First-principles data

compound  symmetry  case  theory  remark  isotropic ²⁷Al hyperfine coupling a [MHz]  axial ²⁷Al hyperfine coupling b (A∥ = a + 2b) [MHz]
alpha-quartz silicon dioxide  P3_221  fluorine in an interstitial position paired with silicon-site aluminum (F_i–Al_Si), charge -1, spin 1/2, about C1 symmetry, nucleus: Al with 4 O at 1.70 to 1.83 Å, part of the defect, 1.83 Å from the atom with the most spin  DD-PBE0 on HSE06 geometries  the isotropic part lacks core polarization  -10.8  1.73
w-aluminium nitride  -  aluminum-site carbon (C_Al), charge -2, spin 1/2, about Cs symmetry, nucleus: Al with 4 N at 1.83 to 1.91 Å, 4.39 Å from the atom with the most spin  HSE06 hybrid DFT  this charge is never the stable one; the isotropic part lacks core polarization  7.40  0.71
alpha-Al2O3  R-3c  C on O's site next to N on O's site, charge +1, spin 1, about C1 symmetry, nucleus: Al with 5 O at 1.85 to 2.02 Å and 1 N at 2.05 Å, 2.71 Å from the atom with the most spin  HSE06 hybrid DFT  the ground state is unsure; the isotropic part lacks core polarization  25.2  2.45
monoclinic InGaZnO4 (indium gallium zinc oxide)  P2/m  zinc vacancy paired with gallium-site aluminum (V_Zn–Al_Ga), Ga and Zn ordered in rows, charge -1, spin 1/2, about C1 symmetry, nucleus: Al with 5 O at 1.81 to 1.99 Å, part of the defect, 3.98 Å from the atom with the most spin  r2SCAN on HSE06 geometries  this charge is never the stable one; the isotropic part lacks core polarization  -0.30  0.23
monoclinic hafnium dioxide  -  hydrogen in an interstitial position paired with hafnium-site aluminum (H_i–Al_Hf), charge +1, spin 1/2, about C1 symmetry, nucleus: Al with 6 O at 1.87 to 2.18 Å, part of the defect, 2.93 Å from the atom with the most spin  HSE06 hybrid DFT  a lower, rearranged state exists; the isotropic part lacks core polarization  -1.84  0.52